Calculated properties

the aqueous cleavage of the Si-H bond of SiH-H on an edge of a ten-atom cage cut from silicon and capped with H, as on a (100) face (a cluster model of silicon) by acid hydrolysis with H3O⁺ (adduct-free direct pathway, 1 M etchant, 3 added explicit waters) was studied in r2SCAN-D4/SMD//B3LYP-D4 (remark: this method missed its lab check; probably too high, as the hydronium must stay beside the bond), where its ΔG of the reactant complex vs. separated reactants (25 °C) equals 35.7 kJ/mol, its relative Gibbs free energy of the TS for Si–O formation, Si–H cleavage and 2 H transfers at 25 °C (separated reactants = 0) equals 126.1 kJ/mol and its ΔG_PC relative to isolated reactants (T = 25 °C) equals -8.5 kJ/mol. Within binary-encounter-Bethe (BEB) theory on G0W0 levels//ωB97X-D3(BJ), gaseous TiF2 (name: titanium difluoride) (remark: not checked against measurements) is found to have a peak total electron-impact ionisation cross-section of 6.34 Å² and a peak position of the electron-impact ionization cross section of 102 eV. initially unpassivated iridium (100) surface with chlorine adsorbed to an areal density of 0.9 atoms/nm² (surface area of 1.18 nm² per cell) was studied in RPBE//r2SCAN+rVV10 (remark: r2SCAN+rVV10 missed its lab check on level shifts), where its surface work function equals 5.33 eV and its change in surface work function compared with the surface before modification equals -0.07 eV. Within optB86b-vdW on r2SCAN geometries, interstitial Rh diffusion in Al1 N1 Ti2 (P6₃/mmc, No. 194) (remark: not checked against measurements) is found to have an E_m in the (001) plane of 0.25 eV, an upper bound on the migration barrier for three-dimensional diffusion of 8.11 eV and a highest saddle-point energy along the Rh diffusion path relative to bulk Rh of 1.06 eV. atomic O on the Ni-terminated δ-Ni2Si(100) surface (b<a<c axes, O at 1.9 atoms per nm², energetically preferred site) was studied in r2SCAN+rVV10 on rescaled rev-vdW-DF2 geometries (remark: the same calculation in rev-vdW-DF2 missed its lab check on pure metals; the clean slab may be magnetic), where its adsorption energy of O relative to H₂O(g) − H₂(g) (negative = exothermic) equals -0.32 eV. Within r2SCAN-D4//ωB97X-D3(BJ), the gas-phase dissociative electron attachment e⁻ + Nb(SiMe3)Cl4 → NbCl4⁻ + SiMe3 (remark: not checked against measurements) is found to have a reaction threshold energy from thermochemistry at 0 K of -0.88 eV. A Cr interstitial defect (Crᵢ) in Mg1 O1 (minimum-energy geometry along the jump path) was studied in PBEsol (remark: not checked against measurements), where its trace of the relaxation volume tensor for q = +1, E_F at the VBM equals 28.4 Å³ and its trace of the relaxation volume tensor for q = +1, E_F at the CBM equals 38.2 Å³. An ordered monolayer of the carboxylic acid C12H22O2 (R-COOH → RCOO* + ½ H2, R = undec-10-enyl) on unmodified TiN (100) surface (3.74 molecules/nm², 1 per cell) was studied in r2SCAN+rVV10 on rev-vdW-DF2 geometries (remark: not checked against measurements), where its monolayer formation energy per molecule from the uncoated substrate and the vapor (negative values favorable) equals -3.39 eV and its WF of the uncoated surface equals 2.80 eV.